Within r²SCAN linear response, mean field, KCoO2 in I-42d is found to have a mean-field T_N from linear-response exchange constants of 845 K.
Within r²SCAN linear response, mean field, Sr₃Tc₂O₇ in I4/mmm is found to have a mean-field T_N from linear-response exchange constants of 1117 K.
CsFeOSe in Ima2 (transition: Néel) was studied in r²SCAN linear response, where its mean-field T_N from linear-response exchange constants equals 1701 K, its Curie-Weiss temperature from linear response equals -1610 K, its linear-response magnon bandwidth W equals 203 meV and its spin-wave velocity (linear response) equals 74.3 km s⁻¹.
Within r²SCAN linear response, mean field, PbBiCuFe₂S₆ in Cm is found to have a mean-field T_N from linear-response exchange constants of 1214 K.
Within PBE+U linear response, mean field, SrLaCuCoO₅ in Pmm2 (transition: Néel) is found to have a mean-field T_N from linear-response exchange constants of 881 K.
CsRbPd₂F₆ in Fm3̄m (transition: Néel) was studied in r²SCAN linear response, mean field, where its mean-field T_N from linear-response exchange constants equals 1056 K.
Na₅Mn₅P₄N in P4/n (transition: Néel) was studied in r²SCAN linear response, where its mean-field T_N from linear-response exchange constants equals 1494 K, its Curie-Weiss temperature from linear response equals -3145 K and its linear-response magnon bandwidth W equals 184 meV.
CsLiMnO₃ in Pmma (transition: Néel) was studied in r²SCAN linear response, mean field, where its mean-field T_N from linear-response exchange constants equals 471 K.
Tl₃MnFeSe₄ in P1 (transition: Néel) was studied in PBE+U linear response, mean field, where its mean-field T_N from linear-response exchange constants equals 1033 K.
Within r²SCAN linear response, mean field, TlFeS2 in Ima2 (transition: Néel) is found to have a mean-field T_N from linear-response exchange constants of 1635 K.
Cs₂FeO(PO₄) in Cc (transition: Néel) was studied in r²SCAN linear response, mean field, where its mean-field T_N from linear-response exchange constants equals 1071 K.
Within r²SCAN linear response, mean field, VReF₆ in P4/mmm is found to have a mean-field T_N from linear-response exchange constants of 618 K.
Within r²SCAN linear response, mean field, CsVCl3 in P63/mmc (transition: Néel) is found to have a mean-field T_N from linear-response exchange constants of 472 K.
Fe₃NiAs₄ in P2₁/m (transition: Néel) was studied in r²SCAN linear response, where its mean-field T_N from linear-response exchange constants equals 1197 K and its Curie-Weiss temperature from linear response equals -676 K.
PtRuF₆ in R3̄ was studied in r²SCAN linear response, mean field, where its mean-field T_N from linear-response exchange constants equals 365 K.
TiMoBr6 in P42/m (transition: Néel) was studied in r²SCAN+U linear response, where its mean-field T_N from linear-response exchange constants equals 458 K, its Curie-Weiss temperature from linear response equals -180 K and its linear-response magnon bandwidth W equals 307 meV.
CsRuF₃ in P4/mmm was studied in r²SCAN linear response, mean field, where its mean-field T_N from linear-response exchange constants equals 668 K.
LiRuO₂F₂ in I4₁md (transition: Néel) was studied in r²SCAN linear response, mean field, where its mean-field T_N from linear-response exchange constants equals 1157 K.
Li₂CaOs₂O₇ in I4/mmm was studied in r²SCAN linear response, mean field, where its mean-field T_N from linear-response exchange constants equals 909 K.
Ba₂CrOsO₆ in P6₃/mmc was studied in r²SCAN linear response, mean field, where its mean-field T_N from linear-response exchange constants equals 790 K.
Within r²SCAN+U linear response, Co3Cr2F15 in C2/c (transition: Néel) is found to have a mean-field T_N from linear-response exchange constants of 407 K, a Curie-Weiss temperature from linear response of -309 K, a linear-response magnon bandwidth W of 60 meV and a spin-wave velocity (linear response) of 13.3 km s⁻¹.
Cs2NiF5 in P4/mmm (transition: Néel) was studied in r²SCAN linear response, mean field, where its mean-field T_N from linear-response exchange constants equals 331 K.
Within r²SCAN linear response, mean field, LiMnP in P4/nmm is found to have a mean-field T_N from linear-response exchange constants of 1434 K.
Mn2Pt5Zn in P4/mmm (transition: Néel) was studied in PBE linear response, mean field, where its mean-field T_N from linear-response exchange constants equals 983 K.
Within r²SCAN linear response, mean field, β-CsCoO₂ (transition: Néel) is found to have a mean-field T_N from linear-response exchange constants of 1079 K.